Computed values

orthorhombic RuCo3Si8 [Fmmm, no. 69], neutral Si antisite on the Co site (site 2 of 2), 24-atom host supercell / HSE06 / density of states within about 0.4 eV of the Fermi level 0.225 states/eV per atom
Y3Zn2Ga, (110) film, about 8 Å thick / WC / density of states within about 0.2 eV of the Fermi level 0.777 states/eV per atom
WFe2Ni [I-4m2] / SOGGA / density of states within about 0.2 eV of the Fermi level 0.714 states/eV per atom / mean Fermi velocity 3.344 10⁵ m/s / spin polarisation near the Fermi level -21.52 % / largest spin moment on one atom 1.997 μB
monoclinic BiInSb2Se6 [Cm, no. 8], 2D sheet, 1-layer slab / rVV10 (remark: doubtful) / electron affinity 5.00 eV
(11-20) trigonal HfNb2VN4 surface [P3m1, no. 156], 4.4 Å thin film / PBEsol / work function 3.92 eV
(11-20) rhombohedral Zn2In2O5 surface [R3m, no. 160], 5.2 Å thin film / HSEsol+SOC / theoretical smallest direct gap 2.236 eV
monoclinic ZrMo2O8 [C2/m, no. 12], Sc replacing Zr, 1 out of 4 / DD-r²SCANH / net spin moment of the cell 1 μB / largest spin moment on one atom 0.178 μB
trigonal NaBaGaF6 [P312, no. 149], Cd replacing Na, 1 out of 6 / HSE06 / lattice constant a 5.652 Å / lattice constant c 5.363 Å / mean distance from the doped site to its 6 nearest neighbours 2.476 Å / change in volume per atom 1.701 %
monoclinic WTa4Nb2 [Cm, no. 8] / PET-MAD-S 1.6 (machine-learned potential) / bulk modulus 136 GPa
(010) monoclinic SrSbS2I surface [P2_1/m, no. 11], 15.7 Å thin film / HSE06 (remark: doubtful: it includes the strain energy of another functional's geometry) / surface energy 0.13 J/m²
hexagonal SrMg3Ag2 [P6/mmm, no. 191], neutral H interstitial defect, 36-atom host supercell / r2SCAN / largest shift of a host atom 0.110 Å
orthorhombic Pt2PdB [Cmcm, no. 63] / mBEEF / density of states within about 0.2 eV of the Fermi level 0.477 states/eV per atom